Relaxed structures from a DFT study of the recoil ejection of H from the surface of initially bare β-Si3N4(10-10), then modified (added HF: 0.8 per nm²)

They can include metastable forms, forms that only their symmetry keeps from distorting, and reference structures, such as a clean host or a free molecule. Many lattices were held, and may come from another functional. Learned potentials proposed many of the starting structures, and made any amorphous part.

A slab (1 F, 13 H, 48 N and 36 Si atoms), relaxed in r2SCAN with the first 48 atoms held:
98
Lattice="11.5584 0 0 -1.5723 11.451 0 0 0 22.4" pbc="T T F"
H 10.957 0.417 2
H 8.768 2.325 2
H 6.58 4.234 2
H 4.391 6.142 2
H 2.203 8.051 2
H 0.014 9.96 2
H 4.838 0.961 3.159
H 2.649 2.869 3.159
H 0.461 4.778 3.159
H 9.831 6.686 3.159
H 7.642 8.595 3.159
H 5.454 10.504 3.159
Si 10.872 0.317 3.477
Si 8.683 2.225 3.477
Si 6.495 4.134 3.477
Si 4.306 6.042 3.477
Si 2.118 7.951 3.477
Si -0.071 9.859 3.477
N 5.232 0.477 3.956
N 9.247 0.663 3.975
N 3.044 2.386 3.956
N 7.058 2.571 3.975
N 0.855 4.294 3.956
N 4.87 4.48 3.975
N 10.225 6.203 3.956
N 2.681 6.388 3.975
N 8.037 8.111 3.956
N 0.493 8.297 3.975
N 5.848 10.02 3.956
N 9.863 10.205 3.975
N 0.355 1.511 4.179
N 9.725 3.42 4.179
N 7.536 5.328 4.179
N 5.348 7.237 4.179
N 3.159 9.145 4.179
N 0.971 11.054 4.179
Si 1.998 1.187 4.629
Si -0.191 3.095 4.629
Si 9.18 5.003 4.629
Si 6.991 6.912 4.629
Si 4.803 8.82 4.629
Si 2.614 10.729 4.629
Si 6.138 1.516 4.997
Si 3.95 3.425 4.997
Si 1.761 5.333 4.997
Si -0.427 7.242 4.997
Si 8.943 9.15 4.997
Si 6.754 11.059 4.997
N 7.264 0.6 5.923
N 5.076 2.53 5.907
N 2.896 4.427 5.923
N 0.687 6.327 5.923
N 10.07 8.23 5.91
N 7.878 10.159 5.922
N 2.798 10.892 6.35
N -0.048 3.218 6.361
N 7.107 7.042 6.37
N 4.884 8.889 6.389
N 1.989 1.13 6.456
N 9.122 4.922 6.48
Si 3.929 10.039 7.314
Si 3.433 0.489 7.414
Si 1.181 2.472 7.384
Si 10.633 4.338 7.399
Si 8.354 6.347 7.408
Si 6.204 8.194 7.354
Si 7.398 0.78 7.629
Si 5.19 2.615 7.652
Si 2.959 4.505 7.681
Si 0.769 6.466 7.691
Si 10.215 8.361 7.671
Si 8 10.226 7.673
Si 8.072 3.722 7.811
N 6.958 2.456 7.891
N 9.743 10.059 7.923
Si -0.683 11.286 7.889
N 4.688 4.269 8.041
N 2.507 6.188 8.02
N 9.057 0.444 8.078
N 0.346 8.118 8.05
Si 3.568 7.423 8.173
N 0.187 1.312 8.34
Si 10.138 1.652 8.317
N 9.595 3.206 8.346
Si 5.755 5.48 8.27
N 5.189 7.04 8.348
N 0.856 10.828 8.345
N 4.86 11.04 8.332
N 4.316 1.459 8.365
N 2.053 3.374 8.394
N 7.371 5.165 8.357
N -0.162 5.337 8.393
N 9.209 7.297 8.377
N 3.001 8.968 8.37
N 6.973 9.183 8.391
Si 1.334 9.258 8.811
H 5.336 10.514 9.067
F 1.284 9.118 10.393
